NbSe2 (I41/a) | GGA-PBEsol | minimum optical phonon frequency ω_min at the Γ point (imaginary modes negative): 24.15 cm^-1
Cu3InSe2 (C2/m, no. 12) | MACE-MPA-0 (machine-learned potential) | minimum optical phonon frequency ω_min at the Γ point (imaginary modes negative): 27.26 cm^-1
In3Mn2 (P4/m, no. 83) | GGA-PBEsol (remark: not the ground state) | minimum optical phonon frequency ω_min at the Γ point (imaginary modes negative): 76.26 cm^-1
ethanenitrile (P2_1/c, no. 14) | rVV10 | minimum optical phonon frequency ω_min at the Γ point (imaginary modes negative): 79.55 cm^-1